Calculated properties

HSE03 gives a two-dimensional (2D) nanosheet of CrNbTe₄ a computed band gap Eg of 0.00 eV. GW (G0W0@PBE) predicts that zinc fluoride (space group Fm3̄m) has a computed band gap Eg of 6.19 eV. In the lab, ZnF2 (P42/mnm) shows a band gap of 7.0 eV. GW (G0W0@PBE) predicts that GaAlSeS (space group P3m1) (+1.2% biaxial strain in the (0001) plane) has a computed band gap Eg of 1.98 eV. HSE06 hybrid DFT gives MnTe2 (space group Pa-3) (on the lattice of RuTe2) a computed band gap Eg of 0.00 eV. DFT-LDA gives boron antimonide (space group P6̄m2) (remark: doubtful: the gap is so narrow that the bands may be crossed or inverted) a computed band gap Eg of 0.08 eV. PBE0@PBE gives silver nitrate (space group R3c) a computed band gap Eg of 4.05 eV. GGA-PBEsol gives Mg₃S₂Se (space group I4̄m2) a computed band gap Eg of 2.86 eV. HSE06@PBE gives Cd4SiS6 (space group Cc) (+4.5% shear strain between [010] and [001]) a computed band gap Eg of 2.49 eV. In experiments on unstrained Cd4SiS6 (monoclinic, Cc), the band gap is 2.75 eV. SCAN gives Ti₃VSi₈ (space group Amm2) (-2.4% biaxial strain in the (001) plane) a computed band gap Eg of 0.00 eV. HSE06 hybrid DFT gives ScLuO₃ (space group P3m1) (on the lattice of AlLuO3) a computed band gap Eg of 5.82 eV. r²SCAN+SOC gives a two-dimensional (2D) nanosheet of CuC₂N₂Te₂ a computed band gap Eg of 0.00 eV. SCAN predicts that Sc2InGaO6 (space group P-6m2) has a computed band gap Eg of 2.93 eV.